Computed values

substitutional phosphorus impurity at the a-Ti0.62(Si,Ge)0.38-on-Si0.5Ge0.5 contact (sample 1, atomic plane 4, Si site 1, first shell of 2 Ge and 2 Si) by DFT (r2SCAN) => volume added by the dopant -0.499 Å³, energy left once the dopant is taken out 9e-05 eV, volume change left once the dopant is taken out, in size 0.023 Å³
substitutional arsenic impurity at the a-Ti0.50(Si,Ge)0.50-on-Si0.5Ge0.5 contact (sample 12, atomic plane 1, Si site 1, first shell of 2 Ge and 2 Si) by DFT (r2SCAN) => volume added by the dopant 2.50 Å³, energy left once the dopant is taken out 0.00084 eV, volume change left once the dopant is taken out, in size 0.14 Å³
S_Si at the a-Ti0.50Si0.50/Si contact (plane 3, site 1, 4 Si neighbours, wide sample 7) by DFT (r2SCAN) => volume added by the dopant -2.69 Å³, energy left once the dopant is taken out 0.0018 eV, volume change left once the dopant is taken out, in size 0.26 Å³
B_Si at the a-Ni0.50Si0.50/Si contact (plane 3, site 2, 4 Si neighbours, sample 1) by DFT (r2SCAN) => volume added by the dopant -10.6 Å³, energy left once the dopant is taken out -0.00019 eV, volume change left once the dopant is taken out, in size 0.19 Å³
In for Si in plane 3 (site 1, with 2 Ge and 2 Si as neighbours) at a contact of amorphous Ti0.50(Si,Ge)0.50 on Si0.5Ge0.5, wide sample 1 by DFT (r2SCAN) => volume added by the dopant 7.21 Å³, energy left once the dopant is taken out -0.00025 eV, volume change left once the dopant is taken out, in size 0.13 Å³
B_Si at the a-Ti0.33Si0.67/Si contact (plane 3, site 1, 4 Si neighbours, sample 4) by DFT (r2SCAN) => volume added by the dopant -9.75 Å³, energy left once the dopant is taken out 0.0017 eV, volume change left once the dopant is taken out, in size 0.057 Å³
In_Si at the a-Ti0.62Si0.38/Si contact (plane 3, site 4, 4 Si neighbours, sample 2) by DFT (r2SCAN) => volume added by the dopant 5.87 Å³, energy left once the dopant is taken out 0.00062 eV, volume change left once the dopant is taken out, in size 0.19 Å³
Ga_Si at the a-Ti0.50Si0.50/Si contact (plane 3, site 1, 4 Si neighbours, sample 1) by DFT (r2SCAN) => volume added by the dopant -0.186 Å³, energy left once the dopant is taken out 0.00052 eV, volume change left once the dopant is taken out, in size 0.059 Å³
Ga in a void on the film side of the a-Ti0.50Ge0.50/Ge interface (sample 4, site 1, neighbors: 4 Ge) by DFT (r2SCAN) => volume added by the dopant 3.17 Å³, energy left once the dopant is taken out 0.0020 eV, volume change left once the dopant is taken out, in size 0.18 Å³
P_Si defect coordinated to 1 Ni and 4 Si at site 4 in plane 2 of Si/a-Ni0.50Si0.50 junction sample 2 by DFT (r2SCAN) => volume added by the dopant 0.506 Å³, energy left once the dopant is taken out 0.0011 eV, volume change left once the dopant is taken out, in size 0.45 Å³
Al_Ge at the a-Ti0.50(Si,Ge)0.50/Si0.5Ge0.5 interface (layer 1, site 2, neighbors: 3 Ti + 2 Ge + 1 Si, sample 10) by DFT (r2SCAN) => volume added by the dopant -1.35 Å³, energy left once the dopant is taken out 0.0010 eV, volume change left once the dopant is taken out, in size 0.23 Å³
Sb_Si at the a-Ti0.50Si0.50/Si contact (plane 3, site 1, 4 Si neighbours, sample 7) by DFT (r2SCAN) => volume added by the dopant 8.40 Å³, energy left once the dopant is taken out 0.00051 eV, volume change left once the dopant is taken out, in size 0.051 Å³
substitutional carbon impurity at the a-Ti0.62(Si,Ge)0.38-on-Si0.5Ge0.5 contact (sample 1, atomic plane 4, Si site 2, first shell of 2 Ge and 2 Si) by DFT (r2SCAN) => volume added by the dopant -14.6 Å³, energy left once the dopant is taken out 0.00051 eV, volume change left once the dopant is taken out, in size 0.086 Å³
amorphous Ti0.50Si0.50 contact on Si (wide sample 4) with Se in place of the Si atom at site 1 in the film (adjacent to 2 Ti and 4 Si) by DFT (r2SCAN) => volume added by the dopant 5.70 Å³, energy left once the dopant is taken out -0.020 eV, volume change left once the dopant is taken out, in size 1.9 Å³
S for Ge in the film (site 6, with 7 Ti and 2 Si as neighbours) at a contact of amorphous Ti0.62(Si,Ge)0.38 on Si0.5Ge0.5, sample 4 by DFT (r2SCAN) => volume added by the dopant -2.17 Å³, energy left once the dopant is taken out 0.00056 eV, volume change left once the dopant is taken out, in size 0.049 Å³
As_Si at the a-Ti0.50Si0.50/Si contact (plane 3, site 4, 4 Si neighbours, sample 17) by DFT (r2SCAN) => volume added by the dopant 6.27 Å³, energy left once the dopant is taken out 0.00049 eV, volume change left once the dopant is taken out, in size 0.11 Å³